SiGe<sub>3</sub>O<sub>8</sub> (Cc)
functional: DFT-r2SCAN
SiO<sub>2</sub>–GeO<sub>2</sub> mixing energy (C2/c endmembers as reference): 7.568 meV atom⁻¹

BaH<sub>4</sub>O<sub>2</sub>I<sub>2</sub> (C2/c), S<sub>I</sub>, 1 in 8
functional: DFT-r2SCAN
ΔE<sub>sub</sub>: 2.39 eV